With DD-r²SCAN, we obtain for oxygen-site phosphorus (PO) in α-Al2O3 (R-3c, no. 167) (net spin 0 μB at charge +3 and 1 μB at charge +2, in a metastable form at charge +2) (remark: it has rearranged away from the named sites; one charge is never the lowest (negative U); such values missed their lab check) a Franck–Condon relaxation energy in charge state +3 after a vertical transition from charge state +2 of 1.56 eV and a Franck–Condon relaxation energy in charge state +2 after a vertical transition from charge state +3 of 2.05 eV. With HSE, we obtain for the complex formed by silicon-site hafnium and an oxygen monovacancy (HfSi–VO) in alpha-quartz SiO2 (P3_221, no. 154) (net spin 0 μB at charge +2 and 1 μB at charge +1, in a metastable form at charge +1) (remark: it has rearranged away from the named sites; one charge is never the lowest (negative U); an unsure charge correction; such values missed their lab check) a Franck–Condon relaxation energy in charge state +2 after a vertical transition from charge state +1 of 1.38 eV and a Franck–Condon relaxation energy in charge state +1 after a vertical transition from charge state +2 of 2.16 eV. Calculations on the complex formed by a substitutional arsenic impurity and a silicon vacancy (AsSi–VSi) in diamond cubic Si (Fd-3m, no. 227) (net spin 0 μB at charge +1 and 1 μB at charge 0) with r²SCAN (remark: such values missed their lab check) yield a Franck–Condon relaxation energy in charge state +1 after a vertical transition from charge state 0 of 0.11 eV, a Huang–Rhys S of the final charge state +1 after a vertical transition at the geometry of charge state 0 of 9.3, an effective phonon energy at charge +1, +1/0 configuration coordinate of 12 meV, a Franck–Condon relaxation energy in charge state 0 after a vertical transition from charge state +1 of 0.15 eV, a Huang–Rhys S of the final charge state 0 after a vertical transition at the geometry of charge state +1 of 12 and an effective phonon energy at charge 0, +1/0 configuration coordinate of 13 meV. With HSE, we obtain for hafnium-site iridium (IrHf) in monoclinic HfO2 (P2_1/c, no. 14) (net spin 1 μB at charge -4 and 0 μB at charge -5, in a metastable form at charge -4) (remark: it has rearranged away from the named sites; one charge is never the lowest (negative U); such values missed their lab check) a Franck–Condon relaxation energy in charge state -4 after a vertical transition from charge state -5 of 1.13 eV, a Huang–Rhys S of the final charge state -4 after a vertical transition at the geometry of charge state -5 of 40, an effective phonon energy at charge -4, -4/-5 configuration coordinate of 23 meV, a Franck–Condon relaxation energy in charge state -5 after a vertical transition from charge state -4 of 1.09 eV, a Huang–Rhys S of the final charge state -5 after a vertical transition at the geometry of charge state -4 of 39 and an effective phonon energy at charge -5, -4/-5 configuration coordinate of 23 meV. Calculations on Si on N's site in wurtzite GaN (P63mc) (net spin 1 μB at charge +2 and 2 μB at charge +1, in a metastable form at charge +1) with HISS (remark: it has rearranged away from the named sites; one charge is never the lowest (negative U); the same atoms are lower as another defect; such values missed their lab check) yield a Franck–Condon relaxation energy in charge state +2 after a vertical transition from charge state +1 of 0.78 eV, a Huang–Rhys S of the final charge state +2 after a vertical transition at the geometry of charge state +1 of 33, an effective phonon energy at charge +2, +2/+1 configuration coordinate of 20 meV, a Franck–Condon relaxation energy in charge state +1 after a vertical transition from charge state +2 of 0.99 eV, a Huang–Rhys S of the final charge state +1 after a vertical transition at the geometry of charge state +2 of 37 and an effective phonon energy at charge +1, +2/+1 configuration coordinate of 24 meV. With HSE, we obtain for silicon-site gold (AuSi) in 4H-SiC (P6_3mc, no. 186) (on the hexagonal site of Si, net spin 2 μB at charge +1 and 3 μB at charge 0) (remark: such values missed their lab check) a Franck–Condon relaxation energy in charge state +1 after a vertical transition from charge state 0 of 0.22 eV, a Huang–Rhys S of the final charge state +1 after a vertical transition at the geometry of charge state 0 of 3.3, an effective phonon energy at charge +1, +1/0 configuration coordinate of 53 meV, a Franck–Condon relaxation energy in charge state 0 after a vertical transition from charge state +1 of 0.24 eV, a Huang–Rhys S of the final charge state 0 after a vertical transition at the geometry of charge state +1 of 3.4 and an effective phonon energy at charge 0, +1/0 configuration coordinate of 57 meV. With HSE, we obtain for silicon-site tantalum (TaSi) in beta-Si3N4 (net spin 1 μB at charge 0 and 0 μB at charge -1) (remark: the spin is unsure; a lower electronic state was found; such values missed their lab check) a Franck–Condon relaxation energy in charge state 0 after a vertical transition from charge state -1 of 1.25 eV, a Huang–Rhys S of the final charge state 0 after a vertical transition at the geometry of charge state -1 of 28, an effective phonon energy at charge 0, 0/-1 configuration coordinate of 40 meV, a Franck–Condon relaxation energy in charge state -1 after a vertical transition from charge state 0 of 0.95 eV, a Huang–Rhys S of the final charge state -1 after a vertical transition at the geometry of charge state 0 of 22 and an effective phonon energy at charge -1, 0/-1 configuration coordinate of 37 meV. Calculations on gallium-site tungsten (WGa) in monoclinic Ga2O3 (on the Ga site with 6 O neighbours at a mean 2.00 Å, net spin 1 μB at charge +2 and 2 μB at charge +1) with r²SCAN (remark: such values missed their lab check) yield a Franck–Condon relaxation energy in charge state +2 after a vertical transition from charge state +1 of 0.95 eV, a Huang–Rhys S of the final charge state +2 after a vertical transition at the geometry of charge state +1 of 18, an effective phonon energy at charge +2, +2/+1 configuration coordinate of 45 meV and an effective phonon energy at charge +1, +2/+1 configuration coordinate of 44 meV. With HSE, we obtain for the complex formed by a gallium monovacancy and an interstitial hydrogen atom (V_{Ga}–H_{i}) in ZnGaInO4 (P2/m, no. 10) (with its cations ordered, net spin 1 μB at charge +1 and 0 μB at charge 0) (remark: one charge is never the lowest (negative U); such values missed their lab check) a Franck–Condon relaxation energy in charge state +1 after a vertical transition from charge state 0 of 1.21 eV, a Huang–Rhys S of the final charge state +1 after a vertical transition at the geometry of charge state 0 of 33, an effective phonon energy at charge +1, +1/0 configuration coordinate of 32 meV, a Franck–Condon relaxation energy in charge state 0 after a vertical transition from charge state +1 of 1.53 eV, a Huang–Rhys S of the final charge state 0 after a vertical transition at the geometry of charge state +1 of 41 and an effective phonon energy at charge 0, +1/0 configuration coordinate of 34 meV.